First-principles data

Mo₂SSeTe₂ (R3m, rhombohedral) by r2SCAN+rVV10 (remark: without LO-TO splitting) => top zone-centre optical mode 412 cm⁻¹